Simulation summary

TaNbSi (#69); DFT-HSE06; ΔEf: -0.7 eV per atom
YNiZn4 (#187); DFT-PBEsol; ΔEf: -0.4 eV per atom
PtPd (#141); TPSS; ΔEf: 0.0 eV per atom
ZrTi2Co6Ge3 (#71); r²SCAN+rVV10; ΔEf: -0.5 eV per atom
Mg2AlIn3Se8 (#166); DFT-PBEsol; ΔEf: -0.8 eV per atom
YSi2NbO8 (#119); DFT (LDA); ΔEf: -3.3 eV per atom
KGaSi (#187); DFT-HSE06 (remark: doubtful: it includes the strain energy of another functional's geometry); ΔEf: -0.1 eV per atom
In5AlN5As (#156); PET-OMAD-S (machine-learned potential); ΔEf: -0.1 eV per atom
Ni2CuIn (#139); DFT-HSE06; ΔEf: -0.1 eV per atom
Sr3CaAu4As4 (#12); DFT-PBEsol; ΔEf: -0.9 eV per atom
Li2MgBr4 (#65); r²SCAN+D3(BJ)-ATM; ΔEf: -1.9 eV per atom
Lu3InO4F4 (#1); DFT (LDA) (remark: doubtful: it includes the strain energy of another functional's geometry); ΔEf: -3.7 eV per atom
VWIr2 (#65); optB86b-vdW; ΔEf: -0.4 eV per atom
AgInSn (P42/mmc); r²SCAN+D3(BJ)+SOC; ΔEf: 0.0 eV per atom
Pd2AgSn (#123); DFT-PBEsol; ΔEf: -0.3 eV per atom
ZrNiAuAl (#187); OFR2 (remark: doubtful: it includes the strain energy of another functional's geometry); ΔEf: -0.6 eV per atom
Ga5Al3Sb8 (R3m); DFT-r2SCAN; ΔEf: -0.2 eV per atom
Zr4Pd4Li3Ag (#44); PET-OMat-S (machine-learned potential); ΔEf: -0.4 eV per atom
MoRh2Cu (I4/mmm); DFT (LDA); ΔEf: -0.1 eV per atom
La3H2FCl6 (#8); r²SCAN+D3(BJ); ΔEf: -2.6 eV per atom
CrNi4 (#87); PET-OMat-S (machine-learned potential); ΔEf: 0.0 eV per atom
InAl4As3Bi2 (#44); WC (remark: doubtful: it includes the strain energy of another functional's geometry); ΔEf: -0.2 eV per atom
Ca4NBiTe (#63); DFT-PBEsol; ΔEf: -1.2 eV per atom
KYSeS (#12); DFT-PBEsol (remark: doubtful: it relaxed to a cell whose proportions differ from the given one's by over 8%); ΔEf: -1.8 eV per atom
CoNi3F4Br4 (#8); DFT-r2SCAN (remark: not the ground state; doubtful: it includes the strain energy of another functional's geometry); ΔEf: -1.4 eV per atom
BaAuGe (P-6m2); PET-OMat-S (machine-learned potential); ΔEf: -0.7 eV per atom
CsK2InCl6 (#146); r²SCAN+rVV10+SOC; ΔEf: -2.0 eV per atom
Cs2Pt3Se4 (#69); rev-vdW-DF2; ΔEf: -0.7 eV per atom
MgHfPt4Zn2 (#123); MACE-MPA-0 (machine-learned potential); ΔEf: -0.8 eV per atom
HfPt2SSe5 (#156); DFT-r2SCAN (remark: doubtful: it includes the strain energy of another functional's geometry); ΔEf: -0.8 eV per atom
ZrHf2CuN (#123); r²SCAN+SOC; ΔEf: -0.8 eV per atom
Al2B5N6P (#160); rev-vdW-DF2 (remark: doubtful: it includes the strain energy of another functional's geometry); ΔEf: -0.9 eV per atom